DFT results

Within PBEsol on HSE06 geometries, F replacing O neighboring S replacing O in alpha-quartz silica (P3221) (charge 0, spin 1/2, about C1 symmetry, nucleus: O with 2 Si at 1.60 to 1.61 Å, 2.97 Å from the atom with the most spin) (remark: this charge is never the stable one) is found to have a ¹⁷O A_iso of -55.3 MHz, an anisotropic ¹⁷O hyperfine coupling constant b (A∥ = a + 2b) of -6.99 MHz, a quadrupolar coupling constant χ of oxygen-17 of -5.42 MHz and a local spin population from Voronoi analysis of 0.084 electrons.
C replacing O neighboring Cl replacing O in monoclinic gallium oxide (charge 0, spin 1/2, on the O site with 3 Ga at a mean 1.91 Å and the O site with 4 Ga at a mean 2.01 Å, about Cs symmetry, nucleus: O with 3 Ga at 1.83 to 1.96 Å, 2.98 Å from the atom with the most spin, mean of 2 alike) was studied in DD-PBE0 on HSE06 geometries (remark: this charge is never the stable one), where its ¹⁷O A_iso equals -24.4 MHz, its anisotropic ¹⁷O hyperfine coupling constant b (A∥ = a + 2b) equals -6.32 MHz, its quadrupolar coupling constant χ of oxygen-17 equals 5.46 MHz and its local spin population from Voronoi analysis equals 0.037 electrons.
W replacing Hf neighboring Y replacing Hf in m-hafnium oxide (charge 0, spin 1/2, about C1 symmetry, nucleus: O with 1 W at 1.92 Å, 1 Hf at 2.10 Å and 1 Y at 2.34 Å, 1.92 Å from the atom with the most spin) was studied in HSE06 hybrid DFT, where its ¹⁷O A_iso equals 0.38 MHz, its anisotropic ¹⁷O hyperfine coupling constant b (A∥ = a + 2b) equals -7.49 MHz, its quadrupolar coupling constant χ of oxygen-17 equals -3.17 MHz, its η_EFG equals 0.65, its local spin population from Voronoi analysis equals 0.044 electrons and its p contribution to the site's PAW-sphere spin magnetisation equals 0.018 electrons.
Within PBEsol on HSE06 geometries, Zn replacing Al neighboring Zn replacing Al in α-alumina (R-3c) (charge 0, spin 1, about Ci symmetry, nucleus: O with 2 Al at 1.85 to 1.94 Å and 2 Zn at 1.98 to 2.16 Å, with the most spin, mean of 2 alike) (remark: HSE06, which gave the structure, may spread the hole too far) is found to have a ¹⁷O A_iso of -7.58 MHz, an anisotropic ¹⁷O hyperfine coupling constant b (A∥ = a + 2b) of -28.1 MHz, a quadrupolar coupling constant χ of oxygen-17 of -5.91 MHz and a local spin population from Voronoi analysis of 0.358 electrons.